[RPBE//r2SCAN+rVV10] hydroxylated α-cristobalite SiO2(101) with 4.9 single silanols per nm², reaction O-WF5* + N2H4 → O-WF4(NHNH2)* + HF (co-reactant's ligand exchange; following O-H* + WF6 → O-WF5* + HF; the grafted W is bonded to one O of the surface), slab model with a 1.63 nm² lateral cell (remark: r2SCAN+rVV10 missed its lab check on barriers; a higher saddle may lie on the way; a lower path may exist): activation barrier relative to the adsorbed state = 2.09 eV, E_TS relative to separated reactants = 1.92 eV, reverse barrier from the adsorbed products = 0.64 eV
[HSE06-D3(BJ)//r2SCAN+rVV10] clean (100) surface of NiO, etch step *OH + *OH → *O + H2O(g) (H2O forming from OH and a neighbouring OH; once the site has reacted with 2 HBr), periodic surface cell, 1.38 nm² in area (remark: not checked against measurements; no Hubbard U; the initial surface may have a lower form): barrier height = 1.84 eV, reverse barrier from the adsorbed products = 0.45 eV
[r2SCAN+rVV10] F-terminated α-Al2O3(0001) (15.3 F/nm²), ligand transfer F* + SiCl(CH3)3 → Cl* + SiF(CH3)3, which hands Cl to a top Al atom (originally bonded to 3 O and 3 F), periodic surface cell, 1.37 nm² in area (remark: this method missed its lab check on barriers; a lower path may exist; a surface atom is also pulled from its site): activation barrier relative to the adsorbed state = 2.80 eV, transition state energy with respect to the separated reactants = 2.48 eV, backward barrier from an intermediate = 2.70 eV, maximum energy climb along the path through desorption, from any state to a later one = 2.80 eV
[HSE06-D3(BJ)//r2SCAN+rVV10] Ge(001)-(2×1) with all other surface sites capped by H, reaction BCl2* + H* → BCl* + HCl(g) (elimination from an adsorbed fragment; the group's Cl leaves with the other site's H, and its B atom bonds to that site) at the two atoms of one dimer (Ge-BCl2 and Ge-H), slab model with a 2.56 nm² lateral cell (remark: not checked against measurements): forward activation energy = 2.54 eV
[r2SCAN+rVV10] (111) surface of silicon with every outermost atom terminated by a single hydrogen atom, etch step (*Si)GeI3 + H2O(g) → *SiH + GeI3(OH)(g) (H2O breaking the last Ge-Si back bond), simulation box with 1.15 nm² in-plane area (remark: this method missed its lab check on barriers; a lower path may exist; a structure isn't fully relaxed): activation barrier relative to the adsorbed reactants = 2.23 eV, TS energy relative to isolated reactants = 1.96 eV, reverse barrier from the adsorbed products = 1.87 eV, overall activation barrier including desorption (largest uphill energy difference from any state to a later one) = 2.23 eV
[HSE06-D3(BJ)//r2SCAN+rVV10] amorphous InGaZnO4 with a surface OH density of 6.9 nm⁻², reaction O-H* + InCl3 → O-InCl2* + HCl (first ligand exchange), simulation box cross-sectional area: 1.16 nm2 (remark: r2SCAN+rVV10 missed its lab check on barriers; a lower path may exist; a more strongly bound state lies off this path; one patch of a glass that a learned potential made; the gas binds more strongly elsewhere, from where a barrier would be higher): energy barrier relative to the adsorbed reactants = 1.37 eV, largest energy rise from any state to any later state along the reaction coordinate, including product desorption = 1.66 eV
[HSE06-D3(BJ)//r2SCAN+rVV10] hydroxylated m-HfO2(-111) with 2.3 terminal and 2.3 bridging OH per nm², reaction O-H* + TiI4 → O-TiI3* + HI (first ligand exchange), simulation box cross-sectional area: 1.31 nm2 (remark: r2SCAN+rVV10 missed its lab check on barriers; a lower path may exist): activation energy (from an intermediate) = 1.08 eV, TS energy relative to isolated reactants = -2.00 eV, ΔE‡_rev (from an intermediate) = 1.44 eV, largest energy rise from any state to any later state along the reaction coordinate, including product desorption = 1.36 eV
[HSE06-D3(BJ)//r2SCAN+rVV10] clean InSb (110) facet, reaction Al(CH3)3(g) → Al(CH3)2* + CH3* (dissociative adsorption; Al(CH3)2 goes to the Sb atom and CH3 to the In atom) at two bonded surface atoms (bare In and bare Sb), slab model with a 1.80 nm² lateral cell (remark: r2SCAN+rVV10 missed its lab check on barriers): activation barrier relative to the adsorbed state = 0.38 eV, E_TS relative to separated reactants = -0.56 eV, activation energy of the reverse reaction = 0.47 eV, overall activation energy, largest rise from any state to a later one = 0.38 eV